[HSE06-D3(BJ)//r2SCAN+rVV10 with a ωB97M-V cluster correction] Si(100)-(2×1):H (one H per dimer atom), reaction Si-H* + SiH2(NHtBu)2 → Si-SiH2(NHtBu)* + tBuNH2 (ligand exchange on a hydrogen-ended surface), slab area 1.18 nm² per cell (remark: not checked against measurements): energy change on reactant adsorption (adsorbed minus separated) = -0.68 eV, energy of the separated products relative to the separated reactants = 0.27 eV, reaction energy from isolated reactants to adsorbed products (before desorption) = -0.06 eV, E_des of the gas-phase product = 0.33 eV
[rev-vdW-DF2//r2SCAN+rVV10] β-Si3N4(0001) with 6.0 NH2 and 6.0 NH per nm², etch step (*N)SiF3 + Cl2(g) → *NCl + SiClF3(g) (Cl2 breaking the last Si-N back bond; once the site has reacted with 2 HF; the site also has a dative bond), 1.50 nm² cell (remark: not checked against measurements; the reference surface relaxed to a lower form): energy change on adsorption of the intact reactant (negative if bound) = -0.37 eV